Computed values

Compound & System & Functional & Result \\
\hline
gaseous Ni(MeCp)(allyl) & - & PBE0-D3(BJ) & dipole moment 0.45 D; E_HOMO -5.46 eV; theoretical energy difference between the LUMO and the HOMO 4.66 eV; zero-point vibrational energy (ZPVE) 479.6 kJ mol⁻¹; standard molar entropy at 298 K 417 J/(mol K); harmonic wavenumber of the strongest infrared band 810 1/cm \\
an isolated pair of neutral Ne and Na atoms & lowest electronic state found, positive if the Na end is positive & scalar-relativistic r²SCAN & dipole moment with the atoms 2.4 Å apart -1.43 D; dipole moment with the atoms 2.6 Å apart -1.19 D; dipole moment with the atoms 2.8 Å apart -0.94 D \\
gaseous RuH(CH3)(CO)4 & - & ωB97X-D3(BJ) & dipole moment 0.93 D \\
two-atom system of uncharged Be and Pt in free space & positive sign corresponds to δ+ on Pt, lowest electronic state obtained & scalar-relativistic r²SCAN & dipole moment with the atoms 1 Å apart -2.62 D; dipole moment with the atoms 1.1 Å apart -1.36 D; dipole moment with the atoms 1.2 Å apart -0.88 D; dipole moment with the atoms 1.3 Å apart -0.73 D; dipole moment with the atoms 1.4 Å apart -0.74 D; dipole moment with the atoms 1.5 Å apart -0.84 D \\
gaseous MoOI3 & - & PBE0-D3(BJ) & electric dipole moment 0.97 D; E_HOMO -6.76 eV; theoretical ε_LUMO − ε_HOMO 2.51 eV; zero-point vibrational energy (ZPVE) 13.7 kJ mol⁻¹; standard molar entropy at 298 K 422 J/(mol K) \\
gaseous CuCl(C2H4) & name: chloro(ethylene)copper & ωB97M-V without VV10//ωB97X-D3(BJ) & dipole moment 6.43 D \\
gaseous La(iPrCp)3 & name: tris(isopropylcyclopentadienyl)lanthanum & ωB97M-V without VV10//ωB97X-D3(BJ) & dipole moment 1.42 D \\
gaseous Se(OH)(OMe) & name: hydroxo(methoxo)selenium & ωB97M-V without VV10//ωB97X-D3(BJ) & dipole moment 0.28 D \\